Calculated properties

Calculations on a SrNb2O6(010)/Ge(110) heterostructure with r²SCAN+rVV10 with HSE06 band edges yield a valence offset (film less substrate) of -4.37 eV and a conduction offset (film less substrate) of -0.54 eV.